Crystal & Symmetry & Case & Theory & Lowest optical-branch frequency at the BZ center (negative for an imaginary mode) [1/cm] \\
\hline
gallium(III) arsenide & P4_2/mnm & +3.6% biaxial strain in the (001) plane, other dimensions held & GFN1-xTB (tight binding) & 34.72 \\